Simulation summary

compound & system & theory & remark & contribution of the assigned motion to the band [%] \\
\hline
bare Mo(110) & band of the umbrella of CH3 bonded to C (mixed with the antisymmetric deformation of CH3 bonded to C; the lower in wavenumber of 2 such; one mode per cell) at the reacting site before the step Et* → CH2=CH2* + H* (earlier: Et is adsorbed alone), 1.1 nm² cell & r²SCAN+rVV10 & - & 55 \\
α-cristobalite SiO2(101) with 4.9 single silanols per nm² & band of the torsion of OH bonded to Si (mixed with the bend of OH bonded to Hf and Zr; one mode per cell) at the reacting site after the step Zr-O-H* + HfCl4 → Zr-O-HfCl3* + HCl (earlier: ZrCl4 binds at O-H and loses Cl as HCl, then H2O replaces the grafted group's Cl with OH, releasing HCl (three times)), 1.6 nm² cell & r²SCAN+rVV10 & the product may have lower forms; less sure, as it couples to atoms that were held & 49 \\
β-Si$_3$N$_4$(0001) functionalized with NH$_2$ at 6.0/nm² and NH at 6.0/nm² & band of the Hf-N stretch of NH bonded to Hf and N (mixed with the rock of NH2 bonded to Hf and Si; one mode per cell) at the reacting site after the step N-HfCl3* + N2H4 → N-HfCl2(NHNH2)* + HCl (earlier: HfCl4 binds at N-H and loses Cl as HCl), cell area 1.5 nm² & r²SCAN+rVV10 & the product may have lower forms; less sure, as it couples to atoms that were held & 42 \\
clean 2×1-reconstructed Si(001) surface & band of the symmetric Si-Cl stretch of Cl bonded to Si (mixed with the motion of the slab's own bonds; Si-Si stretch of Si bonded to three Cl and Si; the lower in wavenumber of 2 such; one mode per cell) at the reacting site after the step SiHCl3(g) → SiCl3* + H* (at the two atoms of one dimer (bare Si and bare Si)), cell area 2.4 nm² & r²SCAN+rVV10 & the product may have lower forms; less sure, as it couples to atoms that were held & 41 \\